Calculated properties

compound & space group & system & functional & remark & log₁₀(N$_{vac}$/N$_{host}$) for a trapped O fraction of 0.5 at T = 100 °C & log₁₀(N$_{vac}$/N$_{host}$) for a trapped O fraction of 0.5 at T = 400 °C & log₁₀(N$_{vac}$/N$_{host}$) for a trapped O fraction of 0.5 at T = 800 °C \\
\hline
iridium monosilicide & Pnma & one O atom captured by the Si monovacancy & PBEsol on rescaled r2SCAN geometries & not checked against measurements & -16.8 & -9.4 & -6.0 \\
ruthenium monoaluminide & Pm-3m & one O atom captured by the Al monovacancy & r²SCAN & not checked against measurements; the lone vacancy reconstructs, with one Ru atom moved from its own site to a site of Al & -11.8 & -6.8 & -4.5 \\
ScAl & Pm-3m & O trapped at a vacancy of Al & r²SCAN & not checked against measurements & -8.9 & -5.2 & -3.4 \\
trinickel silicide & Pm-3m & one O atom captured by the Ni monovacancy & r²SCAN & not checked against measurements & -20.9 & -12.0 & -8.0 \\
dipalladium silicide & P-62m & one O atom captured by the Si monovacancy, energetically preferred site on the Si sublattice & PBEsol on rescaled r2SCAN geometries & not checked against measurements & -11.7 & -6.7 & -4.3 \\